MS0 run on CuInSn in R-3m, (11-20) surface, 6.7 Å film finished: work function = 4.30 eV
LDA run on (0001)-oriented CdSb₂ surface in P3̄m1, 5.5 Å film finished: work function = 4.10 eV
LDA run on (001)-oriented MnAsSe surface in P2₁/c, 8.0 Å film finished: work function = 5.05 eV
r²SCAN run on (100)-oriented Ag₄Al₅ surface in I4/mmm, 8.6 Å film finished: work function = 4.25 eV
WC run on (110)-oriented VGeO₄ surface in I4₁md, 4.4 Å film finished: work function = 5.27 eV
r²SCAN run on (112̄0)-oriented Mn₂AuC surface in R3̄m, 4.3 Å film (remark: doubtful) finished: work function = 4.21 eV
vdW-DF2 run on (100)-oriented YMnSiN surface in P4/nmm, 7.2 Å film finished: work function = 4.13 eV
PBEsol run on Nb2IrPdSi2 in Pmc21, (010) surface, 7.3 Å film finished: work function = 4.57 eV